We ran DFT-r2SCAN on MgLaPd2 in R-3m and found that its density of states within about 0.2 eV of the Fermi level is 0.422 states/eV per atom, its mean Fermi velocity is 5.489 10⁵ m/s, its Drude plasma energy (mean over directions) is 4.285 eV, its Drude plasma energy (in the basal plane) is 4.781 eV, its resistivity times mean free path, ρλ (mean over directions) is 17.98 10⁻¹⁶ Ω m² and its resistivity times mean free path, ρλ (in the basal plane) is 14.71 10⁻¹⁶ Ω m².

When HfTiMoPd in P4mm is calculated with DFT-PBEsol, the density of states within about 0.2 eV of the Fermi level is 0.653 states/eV per atom, the mean Fermi velocity is 3.690 10⁵ m/s, the shear modulus (Hill average) is 60.41 GPa, the Young's modulus (Hill average) is 162.4 GPa, the elastic constant C11 is 269.0 GPa and the elastic constant C12 is 134.8 GPa.

When AuZn5 in P-62m (at 2.5 GPa) is calculated with r²SCAN+SOC, the density of states within about 0.2 eV of the Fermi level is 0.156 states/eV per atom.

We ran r²SCAN+rVV10 on Ti5Zr in P-62m (on the lattice of Ti5Ta) and found that its density of states within about 0.2 eV of the Fermi level is 0.953 states/eV per atom.

We ran BEEF-vdW on ordered HfTa0.5Nb0.5Ge in Immm (+3% shear strain between [001] and [010]) and found that its density of states within about 0.2 eV of the Fermi level is 0.467 states/eV per atom, its energy relative to the unstrained cell is 3.921 meV/atom and its shear stress is 2.243 GPa.

When Sr2CuI6 in C2/m is calculated with r²SCAN+rVV10, the density of states within about 0.2 eV of the Fermi level is 0.351 states/eV per atom, the spin polarisation near the Fermi level is -56.53 % and the largest spin moment on one atom is 0.361 μB.

We ran DFT-HSE06 on CoCuIn3 in P3m1 and found that its density of states within about 0.2 eV of the Fermi level is 0.301 states/eV per atom.

We ran LDA (VWN) on PdSnTe4 in C2/m (on the lattice of PdSnSe4) and found that its density of states within about 0.2 eV of the Fermi level is 0.509 states/eV per atom.